DFT results

When Ba3MnSb2O6 in P-3m1 is calculated with GGA-PBEsol, the volume is 16.7 Å³/atom. We ran r²SCAN on Mg2Sc2Ag3 in R-3m and found that its volume is 20.5 Å³/atom. We ran LDA on CdAt2 in C2/m and found that its volume is 37.1 Å³/atom. We ran GGA-PBEsol on ordered Rb0.5K0.5Cl2 in P-1 and found that its volume is 33.1 Å³/atom.